Q: What does PET-MAD, quasi-harmonic to first order (on a structure that the potential relaxed and DFT didn't) give for schiavinatoite (NbBO₄)?
A: The average linear thermal expansion coefficient at 300 K (machine-learning potential) is 4.1 ×10⁻⁶ K⁻¹, the linear thermal expansivity α averaged over 300–1000 K with a machine-learned force field is 5.9 ×10⁻⁶ K⁻¹, the Grüneisen γ (300 K, ML potential) is 1.07, the linear thermal expansion coefficient along the a axis at 300 K from a machine-learning potential is 5.0 ×10⁻⁶ K⁻¹, the αb (300 K, MLIP) is 5.0 ×10⁻⁶ K⁻¹ and the axial thermal expansivity (1/c)(dc/dT) at 300 K from an ML potential is 2.5 ×10⁻⁶ K⁻¹.

Task: estimate the DFT-PBE result for Sc₂NiSi (Pmn2₁, #31).
Answer: calculated density 4.15 g/cc, energy above the convex hull of competing phases 50 meV/atom, atomisation energy per atom 5.07 eV per atom and DOS at EF 0.36 per eV per atom

Task: estimate the the learned potential PET-MAD (on structures that it relaxed and DFT didn't) result for LiAgZn2F6 (Immm) (ion: Li, by: vacancy).
Answer: Li vacancy migration barrier from a machine-learned potential 0.33 eV and Li vacancy migration barrier for 3D diffusion (machine-learning potential) 1.66 eV

Q: What does DFT-PBE give for MnZn₃ (P4/mmm, #123)?
A: The total magnetic moment per atom is 0.00 μ_B/atom.

Task: estimate the DFT-HSE06 result for CsPbSb (P-4m2).
Answer: calculated min. direct gap 0.88 eV

Task: estimate the DFT-HSE06 result for NaPS₃ (Cc, #9).
Answer: calculated min. direct gap 3.81 eV, calculated density 1.98 g/cc and energy above the convex hull of competing phases 12 meV/atom

Q: What does DFT-r2SCAN give for HfNb₂B₄ (Immm, #71)?
A: The bulk modulus of elasticity is 268 GPa, the G is 225 GPa and the elastic modulus is 528 GPa.

Task: estimate the DFT-r2SCAN result for Li₃Mn₄Fe₂Al₃ (P-3m1, #164).
Answer: site magnetic moment (max.) 3.66 Bohr magnetons, magnetic polarization J 0.00 T, Fermi-level spin polarization magnitude 0.0 % and E(lowest non-FM order) − E(FM) -6 meV per magnetic atom